Within PBE0-D3(BJ)/SMD//B3LYP-D4, Si–N bond cleavage by aqueous HF2⁻ in the silicon nitride cluster model Si(NH2)2(OH)-NHSiH3 (1 explicit waters beyond the reactants, c(etchant) = 1 mol/L, associative) (remark: this method missed its lab check; with so few waters the separated reactants lie too high, so the etchant seems too reactive) is found to have a Gibbs free energy of the reactant complex relative to the separated reactants at 25 °C of 10.5 kJ mol⁻¹, a Gibbs energy of activation Δ‡G for TS1 measured from the isolated reactants (formation of the Si-F bond, 25 °C) of 56.4 kJ mol⁻¹, a Gibbs free energy of the first intermediate (adduct) relative to the separated reactants at 25 °C of -11.6 kJ mol⁻¹, a Gibbs energy ΔG of transition state 2 (transfer of hydrogen) relative to the infinitely separated reactants at 25 °C of 51.7 kJ mol⁻¹, a Gibbs free energy of the second intermediate (adduct) relative to the separated reactants at 25 °C of 52.7 kJ mol⁻¹ and a Gibbs free energy of TS3 (H transfer) relative to the separated reactants at 25 °C of 52.6 kJ mol⁻¹.
Within HISS, Hf on In's site next to interstitial F in InGaZnO4 in P2/m (with its cations ordered, on the In site with 6 O neighbours at a mean 2.19 Å, net spin 1 μB at charge +1 and 0 μB at charge 0, in a metastable form at charge +1) (remark: such values missed their lab check) is found to have a vertical photoluminescence energy for electron capture at charge +1 of 0.58 eV and a vertical excitation energy from the VBM to the defect level, initial charge state +1 of 3.46 eV.
the first intermediate in the aqueous cleavage of the Si-O bond of Si(NH2)3-OSiH3 (a cluster model of silicon oxynitride) by two HF (3 further explicit waters, etchant at 1 mol/L, its parts already together, associative path; at this point: adduct) was studied in B3LYP-D4/C-PCM, where its internuclear distance of the scissile Si–O bond to the leaving group equals 1.664 Å, its new Si–F bond length equals 1.714 Å and its new bond–leaving group bond angle equals 93 deg.
Within TASK, V_O with NH added, near the amorphous HfO2/amorphous InGa3Zn2O8 interface (0.2 Å from interface 1 on the amorphous HfO2 side) (remark: one site in one model; the glass itself may hold the carrier; the passivant doesn't stay bonded at the defect; includes a wider rearrangement of the stack; the same calculation in HSE06 missed its lab check) is found to have a Fermi level above the amorphous InGa3Zn2O8 VBM at which charge states +5 and +4 have equal formation energy of 0.94 eV and a Fermi level above the amorphous InGa3Zn2O8 VBM at which charge states +4 and 0 have equal formation energy of 1.95 eV.
The etch step (*Ge)GeH3 → *GeH + GeH2(g) (GeH2 leaving; once the site has reacted with 2 H2) on Si0.5Ge0.5(100)-(2×1), with one H on each dimer atom (1.22 nm² cell) was studied in HSE06-D3(BJ)//r²SCAN+rVV10 (remark: r2SCAN+rVV10 missed its lab check on desorption; may include the relief of strain in an etched pit; one random arrangement of the alloy), where its reaction energy to separated products equals 2.28 eV.
Within ωB97X-D3(BJ), the saddle point for the gas-phase SiF4 + (CH3)3CNH2 → SiF3NHC(CH3)3 + HF protonolysis reaction (singlet-state reaction) is found to have a H-F distance (forming bond) of 1.15 Å and a Mayer bond order of the forming H-F bond of 0.50.
Within LAK on r²SCAN geometries, an In atom (bonded to 6 O at 2.11 to 2.40 Å) in amorphous multicomponent oxide with In, Ga and Zn cations in a mole ratio of 2:3:1 (quenched sample no. 6, free of defects) (remark: such values missed their lab check, which had only other elements; a learned potential made the glass) is found to have a ¹¹⁵In C_Q of 64 MHz.
The removal of one surface atom as NH3(g) on NH2/H-terminated AlN(10-10) (NH2 on every top Al, H on every top N) with 2.2 HF nm⁻² adsorbed (0.93 nm² slab cell) was studied in r²SCAN+rVV10 (remark: not checked against measurements; an upper bound), where its energy cost of removal at the easiest site found, with any ligands abstracted from the surface equals 0.51 eV.
Within rev-vdW-DF2, the band of the bend of OH bonded to two Al and Hf (the lower in wavenumber of 2 such; 2 modes per cell) at the reacting site before the step O-H* + O-Hf(OH)3* → (O)2Hf(OH)2* + H2O (earlier: HfCl4 binds at O-H and loses Cl as HCl, then H2O replaces the grafted group's Cl with OH, releasing HCl (three times)) on hydroxylated α-Al2O3(0001) (15.3 bridging OH/nm²) (1.4 nm² per periodic cell) (remark: such values missed their lab check in r2SCAN+rVV10; less sure, as it couples to atoms that were held) is found to have an intensity-weighted mean harmonic frequency of 837 cm^-1.
a parallel bilayer of GeI2 sliding from AbC AbC to AbC BcA stacking (sites lettered from the bottom, anions in capitals) was studied in optB86b-vdW (remark: not checked against measurements), where its a (fixed at the monolayer value) equals 4.215 Å.
Within r²SCAN+rVV10, XeF2 adsorbed on hydroxylated β-Ga2O3(010), with 5.8 terminal OH and 5.8 bridging OH per nm² (coverage 0.73 per nm², intact) (remark: at best metastable, as a reacted form is lower in r2SCAN+rVV10) is found to have an adsorbate net charge from Bader analysis of 0.01 e and an adsorbate-induced shift of the vacuum level of 0.03 eV.
The etch step (*Ge)GeHCl2 → *GeH + GeCl2(g) (GeCl2 leaving) on H-terminated Ge(111) (one H per surface Ge atom) (A_cell = 1.25 nm²) was studied in HSE06-D3(BJ)//r²SCAN+rVV10 with a CCSD(T) cluster correction (remark: r2SCAN+rVV10 missed its lab check on desorption), where its reaction energy to separated products equals 1.22 eV.
The reaction GaMe3 → GaMe2* + Me* (dissociative adsorption) on unpassivated Ta(110) surface (in-plane supercell area 1.23 nm²) was studied in transition-state theory on RPBE//r²SCAN+rVV10 (remark: r2SCAN+rVV10 missed its lab check on barriers), where its common logarithm of the rate constant in s⁻¹ for the adsorbed reactant to cross the barrier at 100 °C equals 11.2, its common logarithm of the rate constant in s⁻¹ for the adsorbed reactant to cross the barrier at 200 °C equals 11.5, its common logarithm of the rate constant in s⁻¹ for the adsorbed reactant to cross the barrier at 300 °C equals 11.7 and its common logarithm of the rate constant in s⁻¹ for the adsorbed reactant to cross the barrier at 400 °C equals 11.9.
Within r2SCAN meta-GGA, an O vacancy with added F near the interface of amorphous Al2O3 on amorphous InGaZnO4 (1.6 Å into the amorphous InGaZnO4 from interface 2) (remark: one site in one model; includes a wider rearrangement of the stack; a lower structure may be missing; not checked against measurements) is found to have a fluorine binding energy with respect to interstitial F 6.3 Å into amorphous InGaZnO4 (positive = bound), Fermi level at the valence-band maximum of amorphous InGaZnO4 of 1.27 eV.
A hydroxyl's O at interstitial H (charge -1; with two electrons trapped on metals) in amorphous multicomponent oxide with In, Ga and Zn cations in a mole ratio of 1:3:2 was studied in LAK ΔSCF on r²SCAN geometries (remark: a learned potential made the glass; without the cell's charged background, about 0.2 eV higher per unit of positive charge; some sites may ionize in a larger cell; some sites include a lasting rearrangement of the glass; most sites are probably less stable than at charge +1), where its average O 1s chemical shift from the mean oxygen binding energy in the defect-free film (33 sites) equals 0.99 eV, its O 1s core-level shift (CLS) from the mean O 1s BE of the defect-free film, minimum across 33 sites equals -0.10 eV, its O 1s core-level binding energy shift relative to the O average in the defect-free film (maximum over 33 sites) equals 2.01 eV, its mean core-level binding-energy shift ΔEB of O 1s (8 sites bonded to 1 Ga and 1 Zn, zero at the O average of the defect-free film) equals 1.13 eV, its avg. ΔBE(O 1s) (7 sites bonded to 1 In + 1 Ga + 1 Zn, vs. mean O BE of the defect-free film) equals 0.88 eV and its mean core-level binding-energy shift ΔEB of O 1s (4 sites bonded to 1 In and 1 Zn, zero at the O average of the defect-free film) equals 0.52 eV.
the Ti→Cl substitution at the coincident-site-lattice interface of C54 TiSi2(001) and TiN(111) with N termination (on Ti site 1.7 Å from the interface plane, solute coverage 1 atom/1.38 nm², coincidence of 7:19 surface cells, twist angle 4.2°, in-plane strain in TiN of -3.1% and -3.6%, axes ordered a < b < c) was studied in r2SCAN meta-GGA (remark: not checked against measurements; an idealized interface, with no sites tried inside the TiN; the solute relaxes over 1 Å off that site), where its energy change on moving the solute from a substitutional site in bulk TiSi2 to the segregation site equals -2.66 eV.
Within r²SCAN molecular dynamics, the recoil ejection of Hf from the surface of fluorinated monoclinic HfO2(001), with 7.6 bridging F per nm² (kick 50° from the outward normal at a random open azimuth to the Hf atom, which has 4 Hf-O and 2 Hf-F bonds to the surface and lies 1.13 Å below the highest atom, 1.06 nm² cell at 0 K, one trajectory after a recoil of 36.23 eV, the departing fragment being the kicked atoms with any ligands that hung on them, less any that have broken away) (remark: may be off, as the trajectory didn't conserve energy well) is found to have a rise of the departing fragment at a time of 13.06 fs of 0.52 Å, a rise of the departing fragment at a time of 25.58 fs of 1.01 Å, a rise of the departing fragment at a time of 39.04 fs of 1.52 Å, a rise of the departing fragment at a time of 53.55 fs of 2.01 Å, a rise of the departing fragment at a time of 71.32 fs of 2.53 Å and a rise of the departing fragment at a time of 92.56 fs of 3.02 Å.
Within r²SCAN+rVV10, the reaction As-Se + HCl → As-Cl + H-Se of one molecule with one As-Se bond in As2Se3 in non-crystalline form (at one 2.4 Å bond picked as typical, with the attacked As bonded to 3 Se, and the leaving Se to 1 Se and 1 As at an angle of 97° to the bond) (remark: this method missed its lab check on reaction energies; a learned potential made the glass; includes a lasting rearrangement of the glass) is found to have a reaction free energy (25 °C, 1 bar of each gas) of 0.76 eV, a reaction free energy (400 °C, 1 bar of each gas) of 1.30 eV and a reaction free energy (900 °C, 1 bar of each gas) of 1.98 eV.
the gas-phase dissociative ionization e⁻ + Ti(tBu)(OMe)3 → Ti(OMe)3 + tBu⁺ + 2 e⁻ was studied in PBE0-D3(BJ)//ωB97X-D3(BJ) (remark: not checked against measurements), where its thermodynamic threshold (T = 0 K) equals 8.68 eV.
Within r²SCAN+rVV10, a gain peak (mostly the antisymmetric C-H stretch of CH3 bonded to N; the higher in wavenumber of 2 such) in the infrared difference spectrum (after less before, reacting groups only, field normal to the surface, 20 cm-1 line width) of the step Al-O-H* + Hf(NMe2)4 → Al-O-Hf(NMe2)3* + HNMe2 (earlier: AlMe3 monomer binds at O-H and loses Me as CH4, then H2O replaces the grafted group's Me with OH, releasing CH4 (twice)) on Q³ α-cristobalite SiO2(101) surface (4.9 SiOH nm⁻²) (1.6 nm² per periodic cell) (remark: not checked against measurements; the product may have lower forms) is found to have an increase in IIR per cell, reported as one line of the same peak amplitude of 37 km/mol.
Within RPBE//r²SCAN+rVV10, the removal of one surface atom as H2O(g) on restructured clean m-ZrO2(001) after adsorption of 8.4 HF molecules per nm² (1.07 nm² slab cell) (remark: not checked against measurements; a rebuilt layer, which a real surface needn't reach; an upper bound) is found to have an energy cost of removal at the easiest site found, with any ligands abstracted from the surface of -0.06 eV.
3C-SiC (F-43m) with Mn on 3.12% of the C sites (1.5×10²¹ cm⁻³) (periodic array of neutral dopants, at the undoped r2SCAN lattice, site symmetry m, no spin-orbit coupling) was studied in LAK on r²SCAN geometries (remark: not checked against measurements; another form is close in energy, and other methods may prefer it; the valence band edge is ill-defined), where its theoretical mean energy of the lowest minority-spin Mn d level in the gap (above the valence band edge) equals 0.36 eV, its theoretical bottom of the lowest minority-spin Mn d level in the gap (above the valence band edge) equals 0.16 eV, its theoretical top of the lowest minority-spin Mn d level in the gap (above the valence band edge) equals 0.540 eV, its filling of the lowest minority-spin Mn d level in the gap equals 100 % and its share on Mn of the lowest minority-spin Mn d level in the gap equals 52 %.
the second transition state in the aqueous cleavage of the Si-N bond of SiCl(OH)2-NHSiH3 (a cluster model of nitride with leftover Cl) by F⁻ with NH4⁺ (3 further explicit waters, etchant at 1 mol/L, its parts already together, associative path; at this point: H transfer) was studied in B3LYP-D4/C-PCM, where its internuclear distance of the scissile Si–N bond to the leaving group equals 1.892 Å and its imag. freq. (abs. value) equals 937 cm^-1.
Within HSE06 hybrid DFT, antisite gallium on the arsenic sublattice paired with a magnesium dopant on a gallium site in ZB GaAs (ground-state configuration in each charge state) is found to have a lowest of the three principal elastic dipole components, charge -1, Fermi level pinned to the VBM (positive = lattice dilation) of -1.7 eV, a middle principal elastic dipole moment at charge -1, Fermi level at VBM (sign convention: positive expands the crystal) of 9.1 eV and a highest principal component of the elastic dipole tensor, P_max (charge state -1, Fermi level at the valence band maximum, positive for expansion of the host) of 9.1 eV.